First-principles data

Crystal	Case	Theory	Remark	Work function φ [eV]
zirconium nitride	(101̄0)-oriented slab, about 8 Å thick, with hafnium in place of the outermost zirconium	hybrid DFT (HSE06)	doubtful: this k-mesh is coarse for a metal	3.69